Calculated properties

The reaction Hf-O + HBr → Hf-Br + H-O of one molecule with one Hf-O bond in a-HfO2 (reaction product for a single bond of length 2.21 Å selected for low TS energy, target Hf bound to 7 O, departing O bound to 3 Hf at 93° and 122° from the bond) was studied in r2SCAN+rVV10 (remark: a learned potential made the glass; other bonds change too; the molecule splits at another bond first; the attacked bond doesn't fully break), where its net Bader charge of the hafnium atom under attack equals 2.63 e, its leaving O Bader charge equals -1.36 e, its AIM charge on the bromine atom from the reactant molecule equals -0.63 e and its Bader charge of the transferred hydrogen equals 0.59 e.

The reaction Hf-O + NH3 → Hf-NH2 + H-O of one molecule with one Hf-O bond in a-HfSiO4 (in the pre-reaction complex at one representative 2.16 Å Hf–O bond, attacked Hf coordinated by 7 O, leaving O by 3 Hf at 90° and 147° to that bond) was studied in r2SCAN+rVV10 (remark: a learned potential made the glass; other bonds change too), where its net Bader charge of the hafnium atom under attack equals 2.64 e, its leaving O Bader charge equals -1.31 e, its AIM charge on the nitrogen atom from the reactant molecule equals -1.31 e and its Bader charge of the transferred hydrogen equals 0.48 e.

The reaction Hf-N + H2O → Hf-OH + H-N of one molecule with one Hf-N bond in a-Hf2Si2O5N2 (at one 2.01 Å bond picked for a low transition state, with the attacked Hf bonded to 3 O and 2 N, and the leaving N to 4 Hf at angles of 96°, 103° and 151° to the bond, at the transition state) was studied in r2SCAN+rVV10 (remark: a learned potential made the glass; other bonds change too; the attacked bond doesn't fully break), where its net Bader charge of the hafnium atom under attack equals 2.46 e, its leaving N Bader charge equals -1.73 e, its AIM charge on the oxygen atom from the reactant molecule equals -1.32 e and its Bader charge of the transferred hydrogen equals 0.57 e.